PdBrCl in P21/c, monoclinic by DFT-HSE06 → theoretical band gap 2.2 eV